Simulation summary

1. clean MgO(100), surface O atom (bonded to 4 Mg, and to Si of the adsorbate; 0.5 Å above the adsorbate-free surface's top heavy atom) beside the adsorbed product of the step SiMe3(NMe2) → SiMe3* + NMe2*, coverage 0.71 per nm²: r2SCAN+rVV10 (remark: the product may have lower forms) smallest bond length d(O–Mg) 2.19 Å, longest O-Mg bond distance 2.37 Å, interatomic distance of the O-Si bond (substrate to adsorbate) 1.70 Å